Computed values

With DFT-PBE, we obtain for the anti-CdI2-type ditantalum carbide (10-10) surface (10.8 Å thick film) an average DOS within approximately ±0.2 eV of the Fermi level of 0.696 states/eV per atom.

Calculations on the orthorhombic molybdenum digermanide (010) surface (6.9 Å thick film) with DFT-PBE yield an average DOS within approximately ±0.2 eV of the Fermi level of 0.468 states/eV per atom.

Calculations on Ta2W2Mo3 in C2/m with DFT (LDA) yield an average DOS within approximately ±0.2 eV of the Fermi level of 0.451 states/eV per atom.

With DFT-PBE, we obtain for the calcium magnesium silicide (11-20) surface in P-6m2 (11.4 Å thick film) an average DOS within approximately ±0.2 eV of the Fermi level of 0.559 states/eV per atom.

Calculations on the (11-20) surface of α-MoB2 in P6/mmm (13.6 Å film) with rev-vdW-DF2 yield an average DOS within approximately ±0.2 eV of the Fermi level of 0.533 states/eV per atom.

Calculations on a (001) film of NiCu4 (film thickness ~11 Å, {311}-oriented with respect to the parent cubic axes) with DFT-PBE yield an average DOS within approximately ±0.2 eV of the Fermi level of 0.499 states/eV per atom.

With optB88-vdW, we obtain for the Lu2Pd2In (100) surface in P4/mbm (3.8 Å thick film) (remark: doubtful: the k-mesh, or the interpolation on it, may be too coarse) an average DOS within approximately ±0.2 eV of the Fermi level of 0.806 states/eV per atom.

With vdW-DF-C09, we obtain for the tantalum mononitride (10-10) surface in P63/mmc (7.5 Å thick film) an average DOS within approximately ±0.2 eV of the Fermi level of 0.466 states/eV per atom.

With DFT (r2SCAN), we obtain for the TiNbO4 (100) surface in Cmmm (13.4 Å thick film) an average DOS within approximately ±0.2 eV of the Fermi level of 0.455 states/eV per atom.

Calculations on the Si2CGe (11-20) surface in R3m (7.0 Å thick film) with PBE+D3(BJ) yield an average DOS within approximately ±0.2 eV of the Fermi level of 0.206 states/eV per atom.

With DFT-PBEsol, we obtain for the (100) surface of ZrMoIr2Si2 in Pmn21 (7.6 Å film) an average DOS within approximately ±0.2 eV of the Fermi level of 0.733 states/eV per atom.

Calculations on the Hf2CrN3 (10-10) surface in P-3m1 (8.2 Å thick film) with RPBE yield an average DOS within approximately ±0.2 eV of the Fermi level of 0.354 states/eV per atom, a spin polarisation near the Fermi level of 30.22 % and a highest spin magnetic moment among all atomic sites of 2.293 μ_B.

Calculations on PdZn in R-3m with DFT-PBE yield an average DOS within approximately ±0.2 eV of the Fermi level of 0.364 states/eV per atom and a ⟨v_F⟩ of 8.173 10⁵ m/s.

Calculations on a (001) film of W2MoSi6 (t_film ≈ 10 Å, surface ∥ parent {100}_tet, Ta replacing the outermost W) with DFT (LDA) yield an average DOS within approximately ±0.2 eV of the Fermi level of 0.455 states/eV per atom.

Calculations on the TaNb3C4 (11-20) surface in R-3m (6.3 Å thick film) with DFT-PBEsol (remark: doubtful) yield an average DOS within approximately ±0.2 eV of the Fermi level of 0.455 states/eV per atom.

Calculations on VAlBi in P3112 with WC yield an average DOS within approximately ±0.2 eV of the Fermi level of 0.638 states/eV per atom, a spin polarisation near the Fermi level of 31.44 % and a highest spin magnetic moment among all atomic sites of 0.670 μ_B.

With DFT (r2SCAN), we obtain for the Re3N (11-20) surface in P-6m2 (7.0 Å thick film) an average DOS within approximately ±0.2 eV of the Fermi level of 0.682 states/eV per atom.

With DFT-PBE, we obtain for LiAg2Cd in P4/mmm an average DOS within approximately ±0.2 eV of the Fermi level of 0.306 states/eV per atom and a ⟨v_F⟩ of 10.28 10⁵ m/s.

With RPBE, we obtain for the rocksalt hafnium mononitride (001) surface (18.2 Å thick film) an average DOS within approximately ±0.2 eV of the Fermi level of 0.293 states/eV per atom.

Calculations on NbReSi in P-62m with DFT (r2SCAN) yield an average DOS within approximately ±0.2 eV of the Fermi level of 0.647 states/eV per atom.

With DFT (r2SCAN), we obtain for a (110) film of rhodium aluminide (ca. 8 Å thick) an average DOS within approximately ±0.2 eV of the Fermi level of 0.397 states/eV per atom.

With DFT (LDA), we obtain for the BiVN2F2 (010) surface in Cmmm (15.1 Å thick film) an average DOS within approximately ±0.2 eV of the Fermi level of 0.602 states/eV per atom, a spin polarisation near the Fermi level of 52.29 % and a highest spin magnetic moment among all atomic sites of 0.844 μ_B.

With DFT (LDA), we obtain for the TaNbC2 (11-20) surface in R-3m (9.4 Å thick film) an average DOS within approximately ±0.2 eV of the Fermi level of 0.396 states/eV per atom.

With DFT-PBEsol, we obtain for the (110) surface of PtNiGeSi in Pmm2 (9.5 Å film) an average DOS within approximately ±0.2 eV of the Fermi level of 0.234 states/eV per atom.